formula  case  functional  remark  result
TiN(111), with a full layer of O in the places of the next N, and H on one O in three, carrying the product of O-H* + Mo(MeCp)(CO)2(NO) → O-Mo(CO)2(NO)* + MeCpH  reaction Mo(CO)2(NO)* + H2 → Mo(CO)(NO)(H2)* + CO, supercell area of 0.93 nm²  RPBE//r²SCAN+rVV10  not checked against measurements; a higher saddle may lie on the way  activation energy from the adsorbed state 1.75 eV; ΔETS (vs. separated reactants) 1.77 eV
hydroxylated monoclinic HfO2(-111) slab with a terminal OH density of 2.3 nm⁻² and a bridging OH density of 2.3 nm⁻²  reaction O-H* + Ru(tmm)(CO)3 → O-Ru(CO)3(tmm·H)* (Ru(tmm)(CO)3 = tricarbonyl(trimethylenemethane)ruthenium), supercell area of 1.31 nm²  HSE06-D3(BJ)//r²SCAN+rVV10  r2SCAN+rVV10 missed its lab check on barriers; a lower path may exist; the adsorbed and transition states count from slightly different forms of the surface; the reference surface relaxed to a lower form; the surface rearranged as it relaxed  activation energy from the adsorbed state 1.36 eV